tetragonal RhCoTi2 (P4/mmm, No. 123) | r2SCAN | absorption cross section per unit volume of a small sphere in water from 400 to 700 nm: 10 μm²/μm³ | absorption cross section per unit volume of a small sphere in water from 700 to 1350 nm: 5.2 μm²/μm³
cubic GaZnZrSc (F-43m, No. 216) | r2SCAN | mean Sc Bader volume: 11.8 Å³ | mean Zr Bader volume: 17.6 Å³ | mean Zn Bader volume: 20.4 Å³ | mean Ga Bader volume: 23.6 Å³
y-yttrium disilicate | r2SCAN | hole effective mass along the b axis: 2.8 mₑ | effective mass of holes at 30° to the c-axis: 8.5 mₑ | mh at 30° to the (100) plane normal: 19 mₑ
tetragonal Ga3In4AgBa2 (P-4m2, No. 115) | r2SCAN | crystal density: 6.62 g/cm3
tetragonal AgTi2ZrC (P4/mmm, No. 123) | r2SCAN | L*: 77 | redness (a*): -1 | b* value: 1 | C*: 2
C14H10CdN12S2 (P21/c) | r²SCAN+rVV10 | average electron effective mass: 15.00 mₑ
rhombohedral Ba2PbO6H6 (R-3, No. 148) | r²SCAN+rVV10 | basal-plane hole effective mass: 7.8 mₑ | c-axis hole effective mass: 1.6 mₑ
MnIr2 (Cm) | r2SCAN | elastic stiffness constant C11: 453 GPa | elastic stiffness constant C12: 138 GPa | elastic stiffness constant C13: 171 GPa | elastic stiffness constant C22: 487 GPa | elastic stiffness constant C23: 146 GPa | elastic stiffness constant C33: 421 GPa
monoclinic Tl2RbSeF (P21/m, No. 11) | r²SCAN+rVV10 | calculated minimum direct energy gap: 1.36 eV | calculated electronic band gap Eg with SOC included: 1.09 eV
rhombohedral SrBa2SbO6 (R-3, No. 148) | r2SCAN | DOS(EF): 0.58 per eV per atom
monoclinic C7H8ClN3O4S2 (P21, No. 4) | r²SCAN+rVV10 | electron DOS mass mde: 12 mₑ | NC (300 K): 9.9e+20 cm^-3 | CB1–CB2 separation: 0.00 eV | effective hole mass: 15 mₑ | hole density-of-states effective mass: 18 mₑ | effective density of states at the valence band edge at 300 K: 2e+21 cm^-3
hexagonal NbCs6P4 (P63mc, No. 186) | r²SCAN+rVV10 | net magnetic moment μ: 0.08 μB per atom